Calculated properties

Na₂GeN₂ in P-4m2, #115 by HSEsol => volume 11.6 A^3/atom
SnTi₂CdO₆ in R-3, #148 by r2SCAN => formation enthalpy -2.54 eV per atom
LuCsS₂ in R-3m, #166 by an optimally tuned hybrid (PBE-based) => tuned fraction of short-range exact exchange 31.1 %, spread Ω of the Wannier function used in the optimal tuning 2.45 Å²
2H β-GaSe by r2SCAN+rVV10 => net magnetic moment μ 0.00 μ_B/atom